According to r2SCAN+rVV10, ZrIn3Y3Se8 [R-3m] has a bulk modulus of 37 GPa.